Q: What does DFT-r2SCAN give for TiTaFeRu [P4mm]?
A: The incompressibility is 210 GPa.

Task: estimate the r2SCAN+rVV10 result for Si2Te3 [P-31m].
Answer: incompressibility 32 GPa

Task: estimate the DFT-r2SCAN result for YPdAu₄ [No. 160].
Answer: incompressibility 134 GPa

Task: estimate the DFT-r2SCAN result for NbRh₄Pt₄ [No. 139].
Answer: incompressibility 270 GPa

Task: estimate the DFT-r2SCAN result for A15 Nb₃Pt.
Answer: incompressibility 216 GPa

Q: What does DFT-r2SCAN give for Fe₇Ga₃ [No. 12]?
A: The incompressibility is 152 GPa.

Task: estimate the DFT-r2SCAN result for ScHfGa₆ [No. 123].
Answer: incompressibility 94 GPa

Task: estimate the DFT-r2SCAN result for SrHfF₆ [No. 14].
Answer: incompressibility 52 GPa

Task: estimate the DFT-r2SCAN result for Zr₅Ru₄Cu [No. 123].
Answer: incompressibility 175 GPa

Task: estimate the DFT-r2SCAN result for TbMn6Sn6 [P6/mmm].
Answer: incompressibility 60 GPa

Task: estimate the r2SCAN+rVV10 result for KPbPS₄ [No. 62].
Answer: incompressibility 24 GPa

Task: estimate the DFT-r2SCAN result for KAlF₄ [No. 11].
Answer: incompressibility 46 GPa

Q: What does DFT-r2SCAN give for RhPd8 [I4/mmm]?
A: The incompressibility is 190 GPa.

Q: What does DFT-r2SCAN give for CaAuGa [No. 62]?
A: The incompressibility is 72 GPa.

Q: What does DFT-r2SCAN give for Zr₁₂AlSn₃ [No. 123]?
A: The incompressibility is 104 GPa.

Task: estimate the DFT-r2SCAN result for Ca₂CuAg [No. 38].
Answer: incompressibility 39 GPa

Task: estimate the DFT-r2SCAN result for SrPdAgAs2 [P4/nmm].
Answer: incompressibility 81 GPa

Q: What does DFT-r2SCAN give for Ca3Ge(SO4)2(OH)6·3H2O [P63/mmc]?
A: The incompressibility is 57 GPa.

Q: What does DFT-r2SCAN give for GdNb2O6 [P-1]?
A: The incompressibility is 124 GPa.

Q: What does DFT-r2SCAN give for RuIr₄Ga₅ [No. 123]?
A: The incompressibility is 244 GPa.

Task: estimate the DFT-r2SCAN result for Ti₃VGa₂ [No. 164].
Answer: incompressibility 125 GPa

Q: What does DFT-r2SCAN give for HfZr5Si4 [P4/m]?
A: The incompressibility is 140 GPa.

Task: estimate the r2SCAN+U+rVV10 result for Sr2FeO3Br [P4/nmm].
Answer: incompressibility 57 GPa

Task: estimate the DFT-r2SCAN result for GdS2 [P21/c].
Answer: incompressibility 83 GPa

Task: estimate the DFT-r2SCAN result for MgIr₄Al₃ [No. 123].
Answer: incompressibility 229 GPa

Task: estimate the DFT-r2SCAN result for Sr₂Pd₃O₈ [No. 166].
Answer: incompressibility 120 GPa

Q: What does DFT-r2SCAN give for γ-Ag₉In₄?
A: The incompressibility is 89 GPa.

Q: What does DFT-r2SCAN give for Sc₂ZrSnN [No. 123]?
A: The incompressibility is 127 GPa.

Task: estimate the r2SCAN+rVV10 result for XeF2 [I4/mmm].
Answer: incompressibility 18 GPa
As measured, it has a bulk modulus of 9.8 GPa (solid, 298 K).

Q: What does DFT-r2SCAN give for Pd₅AgSe [No. 123]?
A: The incompressibility is 147 GPa.

Q: What does DFT-r2SCAN give for Sr₃MgSn₃ [No. 12]?
A: The incompressibility is 37 GPa.

Task: estimate the r2SCAN+rVV10 result for ScSbTe [I4/mmm].
Answer: incompressibility 70 GPa